## BGe₂Mn₆ (P-62m), +1% uniaxial deformation along [11-20]
r²SCAN results
average lateral strain: -0.257 %

## Pu (Fddd), +3.6% biaxial strain parallel to (010)
revTPSS results
density of states N(E) averaged over approximately EF ± 0.2 eV: 2.184 states/eV per atom
avg. Fermi velocity vF: 2.320 10⁵ m/s

## AsMoP (P2/c), keeping the NbAsP lattice
r²SCAN results
average nearest-neighbour interatomic distance: 2.529 Å
Mo-site bond length averaged over the 8 nearest neighbours: 2.644 Å

## BeO (P4₂/mnm), +1% biaxial strain parallel to (001)
GGA-PBEsol results
static εr: 7
experiment: unstrained BeO (P63mc): static permittivity 6.8 (99.5% BeO ceramic)

## Hg₂S₃SeZn₂ (R3m)
HSE results
calculated min. direct gap: 1.189 eV

## Au3CuS2 (I41/amd)
HSE results
remark: doubtful: it includes the strain energy of another functional's geometry
formation enthalpy: -0.1 eV per atom

## Ti3NbC2N2 (R-3m)
PET-MAD-S 1.6 (machine-learned potential) results
C44: 192.3 GPa
Hill-averaged Poisson ratio: 0.234
longitudinal sound speed in the polycrystalline material: 9.030 km/s
polycrystalline shear wave velocity: 5.324 km/s
Debye temperature ΘD from the average sound velocity: 810.6 K

## Mo₃Nb₂Ta (I4/mmm), I4/mmm configuration, 67% heteroatomic pairs
r²SCAN+SOC results
remark: doubtful: it includes the strain energy of another functional's geometry
formation enthalpy: -0.2 eV per atom

## Ag3LaGa2O6 (C2/m)
MGGAC results
calculated min. direct gap: 1.469 eV

## LiPb₂RbS₃ (Cm)
HSE12s+SOC results
calculated band-gap energy: 1.9 eV

## Ba2Cu2Cd2Te5 (P1), P1 order with 56% unlike pairs
HSE results
calculated band-gap energy: 1.4 eV

## C₅Si₂Ta₂Ti (P3m1), P3m1 configuration, 10% heteroatomic pairs
OFR2 results
remark: doubtful: it includes the strain energy of another functional's geometry
formation enthalpy: -0.1 eV per atom